Task: estimate the LAK with a full core hole on r²SCAN geometries result for an O atom (neighbours Ga at 1.84 Å (which has 4 O), Zn at 1.89 Å (4 O), Zn at 1.96 Å (4 O)) in reduced-density amorphous InGaZnO4 (ρ = 5.53 g cm⁻³) (undefected host, quenched structure no. 1, broadening width 1 eV, energies corrected to reproduce the experimental peak in ZnO) (remark: not checked against measurements; a learned potential made the glass).
Answer: O K-edge absorption intensity at the top of peak 1 of 2 (as a cross section) 1.16 Mb and maximum cross-section σ_max of O K-edge absorption peak 2 of 2 0.73 Mb